DFT results

HSE06 on r²SCAN geometries run on amorphous In-Ga-Zn oxide (In:Ga:Zn = 2:3:1), O atom (neighbours Ga at 1.99 Å (which has 5 O), Ga at 2.01 Å (6 O), In at 2.17 Å (5 O), In at 2.49 Å (6 O); 2.28 Å from the defect) at an O vacancy with one H 2.3 Å away (charge 0; as H on metal; the missing O was bonded to 2 In and 1 Ga; the metals nearest to the vacant site are Ga at 1.6 Å, In at 1.9 Å, In at 3.3 Å, In at 3.4 Å and Ga at 3.6 Å) (remark: a learned potential made the glass; this form is never the stable one in HSE06) finished: net s spin on the atom (in its PAW sphere) = 0.006 electrons, net p spin on the atom (in its PAW sphere) = 0.074 electrons
r2SCAN run on amorphous gallium-zinc oxide (1:2 Ga:Zn), O atom (neighbours Ga at 1.95 Å (which has 3 O), Zn at 1.97 Å (4 O), Zn at 1.99 Å (4 O), Zn at 2.03 Å (3 O); 2.3 Å from the defect) at an O vacancy with one H 2.1 Å away (charge 0; as H on metal; the missing O was bonded to 1 Ga and 3 Zn; the metals nearest to the vacant site are Ga at 1.7 Å, Zn at 2.1 Å, Zn at 2.4 Å, Zn at 2.4 Å and Zn at 3.3 Å) (remark: a learned potential made the glass; it may ionize in a larger cell; this form is never the stable one in HSE06) finished: net s spin on the atom (in its PAW sphere) = 0.011 electrons, net p spin on the atom (in its PAW sphere) = 0.045 electrons
HSE06 on r²SCAN geometries run on a-InGaZnO (In:Ga:Zn = 1:3:6), Zn atom (neighbours O at 2.00, 2.01 and 2.04 Å; H at 1.69 Å; nearest metal Zn at 2.85 Å; 1.69 Å from the defect) at an O vacancy holding one H (charge 0; as H on metal; the missing O was bonded to 1 Ga and 3 Zn; nearest metals Zn at 1.6 Å, Ga at 1.8 Å, Zn at 2.2 Å, Zn at 2.7 Å and Zn at 3.5 Å) (remark: a learned potential made the glass; this form is never the stable one in HSE06) finished: net s spin on the atom (in its PAW sphere) = 0.003 electrons, net p spin on the atom (in its PAW sphere) = 0.005 electrons, net d spin on the atom (in its PAW sphere) = 0.007 electrons
r2SCAN run on a-InGaZnO (In:Ga:Zn = 2:1:2), O atom (neighbours Ga at 1.84 Å (which has 4 O), In at 2.13 Å (4 O), In at 2.19 Å (6 O); 3.82 Å from the defect) at an O vacancy holding one H (charge 0; as H on metal; the missing O was bonded to 2 In and 1 Zn; nearest metals Zn at 1.8 Å, In at 2.2 Å, In at 2.3 Å, Zn at 2.9 Å and Ga at 3.5 Å) (remark: a learned potential made the glass; it may ionize in a larger cell; this form is never the stable one in HSE06) finished: net s spin on the atom (in its PAW sphere) = 0.010 electrons, net p spin on the atom (in its PAW sphere) = 0.059 electrons
r2SCAN run on amorphous gallium-zinc oxide (5:1 Ga:Zn), Ga atom (neighbours O at 1.81, 1.87, 1.90 and 1.97 Å; H at 1.78 Å; nearest metal Ga at 2.66 Å; 1.78 Å from the defect) at an O vacancy holding one H (charge 0; as H on metal; the missing O was bonded to 3 Ga; nearest metals Ga at 1.6 Å, Ga at 1.7 Å, Ga at 2.3 Å, Ga at 3.3 Å and Ga at 3.4 Å) (remark: a learned potential made the glass; this form is never the stable one in HSE06) finished: net s spin on the atom (in its PAW sphere) = 0.015 electrons, net p spin on the atom (in its PAW sphere) = 0.028 electrons, net d spin on the atom (in its PAW sphere) = 0.016 electrons
r2SCAN run on low-density non-crystalline InGaZnO4 (mass density 5.24 g/cm³), O atom (neighbours Ga at 1.84 Å (which has 4 O), Zn at 2.05 Å (5 O), In at 2.07 Å (3 O); 3.35 Å from the defect) at an O vacancy with one H 2.5 Å away (charge 0; as H on metal; the missing O was bonded to 1 In, 1 Ga and 1 Zn; the metals nearest to the vacant site are In at 2.0 Å, Zn at 2.2 Å, In at 2.6 Å, Ga at 3.1 Å and Zn at 3.1 Å) (remark: a learned potential made the glass; this form is never the stable one in HSE06) finished: net s spin on the atom (in its PAW sphere) = 0.004 electrons, net p spin on the atom (in its PAW sphere) = 0.045 electrons
HSE06 on r²SCAN geometries run on amorphous indium-zinc oxide (1:5 In:Zn), Zn atom (neighbours O at 1.86, 1.94 and 1.98 Å; nearest metal Zn at 2.62 Å; 2.21 Å from the defect) at an O vacancy with one H 2.7 Å away (charge 0; as H on metal; the missing O was bonded to 1 In and 2 Zn; the metals nearest to the vacant site are In at 1.7 Å, Zn at 2.2 Å, Zn at 2.5 Å, Zn at 2.6 Å and Zn at 3.1 Å) (remark: a learned potential made the glass; this form is never the stable one in HSE06) finished: net s spin on the atom (in its PAW sphere) = 0.003 electrons, net p spin on the atom (in its PAW sphere) = 0.022 electrons, net d spin on the atom (in its PAW sphere) = 0.016 electrons
LAK on r²SCAN geometries run on amorphous Ga-Zn oxide (Ga:Zn = 2:1), O atom (neighbours Ga at 1.80 Å (which has 4 O), Ga at 1.94 Å (5 O), Ga at 1.97 Å (3 O); 2.9 Å from the defect) at an O vacancy with one H 3.0 Å away (charge 0; as H on metal; the missing O was bonded to 2 Ga and 2 Zn; the metals nearest to the vacant site are Ga at 1.9 Å, Zn at 2.1 Å, Ga at 2.1 Å, Zn at 3.2 Å and Ga at 3.2 Å) (remark: a learned potential made the glass; this form is never the stable one in HSE06) finished: net s spin on the atom (in its PAW sphere) = 0.004 electrons, net p spin on the atom (in its PAW sphere) = 0.048 electrons
LAK on r²SCAN geometries run on a-InGaZnO (In:Ga:Zn = 2:1:3), Zn atom (neighbours O at 1.95 and 2.05 Å; nearest metal Zn at 2.89 Å; 1.87 Å from the defect) with the most spin in its sphere at an O vacancy holding one H (charge 0; as H on metal; the missing O was bonded to 1 In and 2 Zn; nearest metals Zn at 1.9 Å, In at 2.2 Å, Zn at 2.2 Å, In at 2.8 Å and Zn at 3.1 Å) (remark: a learned potential made the glass; it may ionize in a larger cell; this form is never the stable one in HSE06) finished: net s spin on the atom (in its PAW sphere) = 0.177 electrons, net p spin on the atom (in its PAW sphere) = 0.069 electrons, net d spin on the atom (in its PAW sphere) = -0.009 electrons
HSE06 on r²SCAN geometries run on a-InGaZnO (In:Ga:Zn = 4:1:1), In atom (neighbours O at 2.12, 2.14, 2.18, 2.21 and 2.25 Å; nearest metal In at 3.27 Å; 4.9 Å from the defect) at an O vacancy (charge +1; the missing O was bonded to 2 In, 1 Ga and 1 Zn; nearest metals Zn at 1.9 Å, Ga at 2.0 Å, In at 2.5 Å, In at 2.7 Å and Ga at 3.2 Å) (remark: a learned potential made the glass; the structure isn't a minimum in HSE06; this form is never the stable one in HSE06) finished: net s spin on the atom (in its PAW sphere) = 0.001 electrons, net p spin on the atom (in its PAW sphere) = 0.001 electrons, net d spin on the atom (in its PAW sphere) = 0.000 electrons
LAK on r²SCAN geometries run on amorphous In-Ga-Zn oxide (In:Ga:Zn = 1:2:1), Ga atom (neighbours O at 1.84, 1.89 and 2.14 Å; H at 1.99 Å; nearest metal Zn at 2.73 Å; 1.87 Å from the defect) with the most spin in its sphere at an O vacancy holding one H (charge 0; as H on metal; the missing O was bonded to 2 Ga and 1 Zn; nearest metals Ga at 1.7 Å, Ga at 1.9 Å, Zn at 2.6 Å, Ga at 3.0 Å and Ga at 3.2 Å) (remark: a learned potential made the glass; it may ionize in a larger cell; this form is never the stable one in HSE06) finished: net s spin on the atom (in its PAW sphere) = 0.185 electrons, net p spin on the atom (in its PAW sphere) = 0.109 electrons, net d spin on the atom (in its PAW sphere) = 0.000 electrons
LAK on r²SCAN geometries run on a-InGaZnO (In:Ga:Zn = 1:1:2), In atom (neighbours O at 2.07, 2.08, 2.11 and 2.12 Å; nearest metal Zn at 2.91 Å; 4.34 Å from the defect) at an O vacancy with one H 3.6 Å away (charge 0; as H on metal; the missing O was bonded to 1 In, 1 Ga and 2 Zn; the metals nearest to the vacant site are In at 2.0 Å, In at 2.0 Å, Zn at 2.1 Å, Ga at 2.6 Å and Zn at 3.3 Å) (remark: a learned potential made the glass; it may ionize in a larger cell; this form is never the stable one in HSE06) finished: net s spin on the atom (in its PAW sphere) = 0.004 electrons, net p spin on the atom (in its PAW sphere) = 0.000 electrons, net d spin on the atom (in its PAW sphere) = 0.000 electrons
LAK on r²SCAN geometries run on amorphous indium-gallium oxide (1:2 In:Ga), O atom (neighbours Ga at 1.80 Å (which has 3 O), Ga at 1.85 Å (4 O), In at 2.25 Å (5 O); 5.47 Å from the defect) at an O vacancy holding one H (charge 0; as H on metal; the missing O was bonded to 2 In and 2 Ga; nearest metals Ga at 1.7 Å, Ga at 2.3 Å, In at 2.4 Å, In at 2.6 Å and Ga at 3.6 Å) (remark: a learned potential made the glass; it may ionize in a larger cell; this form is never the stable one in HSE06) finished: net s spin on the atom (in its PAW sphere) = 0.014 electrons, net p spin on the atom (in its PAW sphere) = 0.088 electrons
r2SCAN run on a-InGaZnO (In:Ga:Zn = 4:2:3), In atom (neighbours O at 2.11, 2.13, 2.14 and 2.22 Å; nearest metal Ga at 3.14 Å; 1.69 Å from the defect) with the most spin in its sphere at an O vacancy with one H 3.5 Å away (charge 0; as H on metal; the missing O was bonded to 1 In, 1 Ga and 2 Zn; the metals nearest to the vacant site are In at 1.7 Å, In at 2.2 Å, In at 2.3 Å, Zn at 2.9 Å and Ga at 3.4 Å) (remark: a learned potential made the glass; this form is never the stable one in HSE06) finished: net s spin on the atom (in its PAW sphere) = 0.074 electrons, net p spin on the atom (in its PAW sphere) = 0.075 electrons, net d spin on the atom (in its PAW sphere) = 0.009 electrons
LAK on r²SCAN geometries run on a-InGaZnO (In:Ga:Zn = 1:4:1), Ga atom (neighbours O at 1.84, 1.86 and 1.87 Å; nearest metal Zn at 2.92 Å; 1.92 Å from the defect) with the most spin in its sphere at an O vacancy holding one H (charge 0; as H on metal; the missing O was bonded to 1 In and 2 Ga; nearest metals Ga at 1.7 Å, Ga at 1.9 Å, In at 2.4 Å, Ga at 3.4 Å and Zn at 3.5 Å) (remark: a learned potential made the glass; it may ionize in a larger cell; this form is never the stable one in HSE06) finished: net s spin on the atom (in its PAW sphere) = 0.158 electrons, net p spin on the atom (in its PAW sphere) = 0.123 electrons, net d spin on the atom (in its PAW sphere) = 0.000 electrons
HSE06 on r²SCAN geometries run on a-InGaZnO (In:Ga:Zn = 2:1:1), H atom (neighbours Zn at 1.67 Å (which has 3 O), In at 1.83 Å (4 O); nearest O at 2.32 and 2.72 Å) at an O vacancy with one H 3.4 Å away (charge 0; as H on metal; the missing O was bonded to 3 In and 1 Zn; the metals nearest to the vacant site are Ga at 1.7 Å, In at 1.8 Å, In at 2.3 Å, Zn at 2.9 Å and In at 3.6 Å) (remark: a learned potential made the glass; this form is never the stable one in HSE06) finished: net s spin on the atom (in its PAW sphere) = 0.002 electrons
r2SCAN run on a-InGaZnO (In:Ga:Zn = 3:2:1), H atom (neighbours Ga at 1.76 Å (which has 4 O), In at 1.84 Å (5 O); nearest O at 2.30 and 2.33 Å) at an O vacancy with one H 3.4 Å away (charge 0; as H on metal; the missing O was bonded to 2 In and 2 Ga; the metals nearest to the vacant site are Ga at 1.9 Å, In at 2.0 Å, Zn at 2.2 Å, Ga at 2.9 Å and Zn at 3.7 Å) (remark: a learned potential made the glass; this form is never the stable one in HSE06) finished: net s spin on the atom (in its PAW sphere) = 0.007 electrons
HSE06 on r²SCAN geometries run on a-Ga2O3, H atom (neighbours Ga at 1.63 Å (which has 5 O), Ga at 1.65 Å (4 O); nearest O at 2.40 and 2.43 Å) at an O vacancy holding one H (charge 0; as H on metal; the missing O was bonded to 3 Ga; nearest metals Ga at 1.5 Å, Ga at 2.0 Å, Ga at 3.0 Å, Ga at 3.2 Å and Ga at 3.3 Å) (remark: a learned potential made the glass; this form is never the stable one in HSE06) finished: net s spin on the atom (in its PAW sphere) = 0.000 electrons
HSE06 on r²SCAN geometries run on amorphous gallium-zinc oxide (1:5 Ga:Zn), Zn atom (neighbours O at 1.97, 1.99 and 2.03 Å; nearest metal Zn at 2.54 Å; 4.5 Å from the defect) with the most spin in its sphere at an O vacancy holding one H (charge 0; as H on metal; the missing O was bonded to 2 Ga and 1 Zn; nearest metals Ga at 1.9 Å, Ga at 2.1 Å, Zn at 2.5 Å, Zn at 2.8 Å and Zn at 2.8 Å) (remark: a learned potential made the glass; it may ionize in a larger cell; this form is never the stable one in HSE06) finished: net s spin on the atom (in its PAW sphere) = 0.095 electrons, net p spin on the atom (in its PAW sphere) = 0.061 electrons, net d spin on the atom (in its PAW sphere) = 0.008 electrons